Computed values

| Compound | Symmetry | Case | Method | Result |
|---|---|---|---|---|
| ZrTiGe2O8 | P2, monoclinic | Si(Ge) (site 1 of 2), substituted fraction x = 1/4 | DFT (r2SCAN) | lattice parameter a 4.616 Å; unit-cell parameter b 5.307 Å; lattice constant c 4.875 Å; avg. dopant–NN distance (6 neighbors) 1.821 Å; volume change per atom -2.148 % |
| AuAlS2 | P42/m, tetragonal | - | DFT (r2SCAN) | lattice parameter a 5.982 Å; lattice constant c 6.031 Å; ρ_calc 4.433 g/cm^3; mean NN distance 2.296 Å; minimum nearest-neighbour distance 2.290 Å |